With PBEsol, we obtain for the point defect W_Nb in rhombohedral potassium niobate (doped with 25% tungsten) (remark: doubtful) a total spin moment per cell of 0.170 μ_B and a largest single-site spin moment (m_max) of 0.041 μ_B.

Calculations on the point defect V_F⁰ in KRbAgAlF6 in F-43m, No. 216 (simulation box of 40 atoms) with r2SCAN yield a total spin moment per cell of 1 μ_B and a largest single-site spin moment (m_max) of 0.153 μ_B.

With PBEsol, we obtain for the point defect Bi_Te⁰ in a sheet of Bi2Te2Se (supercell of 35 atoms at an in-plane biaxial strain of -1%) (remark: doubtful) a total spin moment per cell of 1 μ_B and a largest single-site spin moment (m_max) of 0.138 μ_B.

Calculations on the point defect Fe_Al in CsCl-type IrAl (site fraction 1/16) with PBEsol yield a total spin moment per cell of 4.074 μ_B and a largest single-site spin moment (m_max) of 3.078 μ_B.